Calculated properties

SevenNet-0 (machine-learned potential) predicts that Hf₄SiP (space group #97) has a compression modulus of 167 GPa.
SevenNet-l3i5 (machine-learned potential) predicts that YAl₂InO₆ (space group #148) has a compression modulus of 129 GPa.
MACE-MPA-0 (machine-learned potential) gives Ta3TiVN5 (space group P3m1) a compression modulus of 303 GPa.
GAM gives ordered AlAs₀.₅Sb₀.₅ (space group #115) a compression modulus of 52 GPa.
MACE-MPA-0 (machine-learned potential) gives RuPdZn₂ (space group #225) a compression modulus of 144 GPa.
MACE-MPA-0 (machine-learned potential) gives BaLiSn (space group P63/mmc) a compression modulus of 11 GPa.
PBEsol gives ZnCuP₂O₇ (space group #1) a compression modulus of 94 GPa.
MACE-MPA-0 (machine-learned potential) gives IrPtAl₂ (space group #47) a compression modulus of 241 GPa.
PET-OMat-S (machine-learned potential) predicts that ordered SrW₀.₅Mo₀.₅O₄ (space group #82) has a compression modulus of 63 GPa.
SevenNet-0 (machine-learned potential) gives ZrV₂B₂ (space group #139) a compression modulus of 235 GPa.
PBEsol predicts that CsLiTe (space group P-6m2) has a compression modulus of 18 GPa.
PET-OMAD-S (machine-learned potential) gives Ti5AlC2 (space group P-6m2) a compression modulus of 127 GPa.
HSE06 gives KLaBaF₆ (space group #143) a compression modulus of 50 GPa.
PET-OMat-S (machine-learned potential) gives ScRuCo2C (space group P4/mmm) a compression modulus of 205 GPa.
HSE06 predicts that NiCo₂Si₂ (space group #156) has a compression modulus of 219 GPa.
PBEsol gives Zr₆PdIn (space group #200) a compression modulus of 115 GPa.